Formula & Space group & Case & Theory & Closest scandium–oxygen distance, charge state +1 [angstrom] & Magnitude of the Sc displacement from its lattice site for defect charge +1 [angstrom] & Closest scandium–oxygen distance, charge state -1 [angstrom] & Magnitude of the Sc displacement from its lattice site for defect charge -1 [angstrom] \\
\hline
HfZrO4 & P21 & Sc on Zr's site, an ordered alloy & DD-RSH-CAM & 2.01 & 0.29 & 2.06 & 0.04 \\